Simulation summary

According to r2SCAN, LaAl3Ge (I4mm) (remark: metallic, and in good metals electrons carry most of the heat) has an electronic thermal conductivity from the Wiedemann–Franz law at room temperature of 33 W m⁻¹ K⁻¹, a K/μ of 2.62, a longitudinal sound velocity v_L of 4.91 km/s, a shear sound velocity of 2.47 km/s, a mean sound velocity v_m of 2.77 km/s, a Debye temperature (Θ_D) of 300 K and a κ_L,min of 0.73 W m⁻¹ K⁻¹.
At the r2SCAN level, orthorhombic Ti4GeSi7 (I2_12_12_1) (remark: metallic, and in good metals electrons carry most of the heat) shows an electronic thermal conductivity from the Wiedemann–Franz law at room temperature of 52 W m⁻¹ K⁻¹, a K/μ of 1.23, a longitudinal sound velocity v_L of 8.22 km/s, a shear sound velocity of 5.13 km/s, a mean sound velocity v_m of 5.65 km/s, a Debye temperature (Θ_D) of 695 K and a κ_L,min of 1.8 W m⁻¹ K⁻¹.